At the DFT (PBEsol) level, an isolated sheet of Sc2SeTe2 (uniaxially strained in-plane by +2.4%, normal to a shortest lattice vector, remaining dimensions unchanged) shows a mean nearest-neighbor separation of 2.771 Å, a thickness t measured between outermost atomic centres of 6.565 Å, a smallest first-neighbour distance of scandium of 2.620 Å and a longest Sc–neighbour distance in the first coordination sphere of 3.029 Å.

According to DFT (PBE), tetragonal RbMnTe2 in I-4m2, tetragonal ((100) plane strained biaxially by +3%, remaining dimensions unchanged) has a mean nearest-neighbor separation of 2.969 Å, a smallest first-neighbour distance of tellurium of 2.657 Å and a longest Te–neighbour distance in the first coordination sphere of 2.668 Å.

At the PBE0@PBE level, CdHgZn2S4 in Cm shows a theoretical bandgap of 2.54 eV.

According to DFT (PBEsol), orthorhombic TaNbP2 in Imm2, orthorhombic has a lowest zone-centre optic mode frequency (negative when imaginary) of 163.4 1/cm.

At the DFT (PBEsol) level, orthorhombic WMoRu2Co4 in Amm2, orthorhombic ((001) plane strained biaxially by +2%) shows a theoretical bandgap of 0.00 eV.

At the r2SCAN meta-GGA level, orthorhombic HgCdSeTe in Pmm2, orthorhombic ((010) plane strained biaxially by -1.5%) shows a longest Cd–neighbour distance in the first coordination sphere of 2.804 Å and a strain perpendicular to the (010) plane of 1.462 %.

At the optB88-vdW level, hexagonal PbZnSe2 in P-6m2, hexagonal shows a formation energy from the elements of -0.43 eV per atom.

According to r2SCAN0, orthorhombic GeSiO4 in Cmmm, orthorhombic (+3% [010] uniaxial strain, lateral dimensions fixed) has a theoretical E_g (direct) of 5.990 eV.